First-principles data

crystal; symmetry; method; remark; result
ε-Au3In; -; r²SCAN; -; "highest phonon frequency ω_max 149 cm^-1; DOS-weighted average phonon frequency ω_av 75 cm^-1; Debye temperature from the first moment of the phonon density of states 145 K; widest gap in the phonon density of states 0 cm^-1; zero-point energy 14.0 meV/atom; mass-specific isochoric heat capacity at 298 K 0.139 J/(g K)"
ThB2O5; C2/c; r²SCAN; -; "highest phonon frequency ω_max 1534 cm^-1; highest LO phonon frequency at Γ 1534 cm^-1; DOS-weighted average phonon frequency ω_av 540 cm^-1; Debye temperature from the first moment of the phonon density of states 1036 K; widest gap in the phonon density of states 166 cm^-1; zero-point energy 100.4 meV/atom"
hexagonal perovskite Ba3Cr2WO9; -; r²SCAN+U; -; "highest phonon frequency ω_max 817 cm^-1; DOS-weighted average phonon frequency ω_av 332 cm^-1; Debye temperature from the first moment of the phonon density of states 636 K; widest gap in the phonon density of states 68 cm^-1; zero-point energy 61.7 meV/atom; mass-specific isochoric heat capacity at 298 K 0.349 J/(g K)"
tetragonal PdAlCrO6; P4_2nm, No. 102; r²SCAN; may be too low, without LO-TO splitting; highest phonon frequency ω_max 776 cm^-1